First-principles data

Within optB88-vdW on rev-vdW-DF2 geometries, an ordered monolayer of the amine C18H39N (R-NH2 → RNH2*, R = octadecyl) on clean Al(111) (4.84 molecules/nm², 1 per cell) (remark: this kind of calculation missed its lab check; such changes were mostly too negative; noisy by about 0.05 eV; a thicker slab binds a little more weakly; its size may be too small, as electrons can leak through the layer) is found to have a work function shift ΔΦ on coating of -2.63 eV.